Simulation summary

Compound  Symmetry  System  Functional  Result  lab value
RuAsTe  No. 14  -  r2SCAN  rms displacement at 298 K (Te, a) 0.061 Å; rms displacement at 298 K (Te, b) 0.058 Å; rms displacement at 298 K (Te, c) 0.058 Å  -
Al$_{14}$Ca$_{12}$O$_{33}$  No. 82  -  r2SCAN  computed band gap 2.26 eV  Al14Ca12O33 (C12A7, I-43d): band gap = 7.0 eV
MgCaBaSbP  No. 36  -  HSE06+SOC  undoped conductivity over relaxation time (600 K) 4.9e-05 ×10¹⁸ per Ω m s; undoped conductivity over relaxation time (900 K) 0.0041 ×10¹⁸ per Ω m s  -
TaLiTeO$_6$  No. 146  at a temperature of 600 K  r2SCAN  cubic forces at classical thermal displacements percent of harmonic 20; four phonon percent of heat carrying phonons scattering 12; tunnelling percent of conductivity 10  -